Computed values

Within PBEsol, Y6As2SbBi3 in C2/m, no. 12 (uniaxial strain ε = -3% along [100]) is found to have a volume of 27.1 Å³/atom. Pt4CoRuCu8 in P2/m, no. 10 was studied in PBEsol, where its net moment equals 0.13 μB/atom.